DFT results

HSE06 predicts that Mg2Ga2O5 (P63/mmc) has a computed E$_{g}$ of 4.08 eV.